Simulation summary

[SevenNet-0 (machine-learned potential)] Al4Ta7ZrC4 (Cm, monoclinic): polycrystalline transverse sound velocity = 2.250 km s⁻¹, Debye characteristic temperature from elastic data = 306.1 K
[PET-OMat-S (machine-learned potential)] MgZn2Hg2S3Se2 (C2): polycrystalline transverse sound velocity = 1.913 km s⁻¹, Debye characteristic temperature from elastic data = 219.3 K
[PET-MAD-S 1.6 (machine-learned potential)] Cu3Y3Cd2Mg (Amm2, orthorhombic): polycrystalline transverse sound velocity = 2.130 km s⁻¹, Debye characteristic temperature from elastic data = 257.5 K
[DFT (r2SCAN)] Co5AlPt2Ir4 (I4/mmm, tetragonal) (remark: doubtful): polycrystalline transverse sound velocity = 2.614 km s⁻¹, Debye characteristic temperature from elastic data = 367.8 K